First-principles data

formula & functional & shortest C–W bond length between adsorbate and surface [Å] & longest C-C bond length in the adsorbate [Å] \\
\hline
C6H6 adsorbed on W(110) & rev-vdW-DF2 & 2.20 & 1.47 \\